{"formula": "PtSn4Se10", "sg": "#164", "case": "neutral V(Sn) (site 1 of 2), vs. pure elements, 45 atoms/cell", "xc": "rVV10", "formation energy E_f [eV]": 3.49}
{"formula": "Al2BAs3", "sg": "#119", "case": "neutral V(Al), vs. pure elements, 30 atoms/cell", "xc": "optPBE-vdW", "remark": "doubtful: it includes the strain energy of another functional's geometry", "formation energy E_f [eV]": 2.35}
{"formula": "Ga7P3As4", "sg": "#160", "case": "neutral V(As) (site 2 of 4), vs. pure elements, 42 atoms/cell", "xc": "r2SCAN+D4", "remark": "doubtful: it includes the strain energy of another functional's geometry", "formation energy E_f [eV]": 3.82}
{"formula": "ZnCuPt2", "sg": "#123", "case": "neutral Zn(Pt), vs. pure elements, 32 atoms/cell", "xc": "OFR2", "remark": "doubtful: it includes the strain energy of another functional's geometry", "formation energy E_f [eV]": -0.15}